{"formula": "MgTi4S8", "sg": "C2/m", "xc": "r²SCAN", "formation enthalpy [eV atom⁻¹]": -1.58}
{"formula": "ω-FeCu2Al7", "xc": "r²SCAN", "free-carrier plasma frequency [eV]": 3.16, "√⟨v_F²⟩ [×10⁵ m/s]": 4.77, "bulk resistivity × electron mean free path [×10⁻¹⁶ Ω m²]": 25.4, "minimum plasma energy ħω_p [eV]": 2.73, "maximum plasma frequency [eV]": 3.35, "ρ × λ (best axis) [×10⁻¹⁶ Ω m²]": 22.6}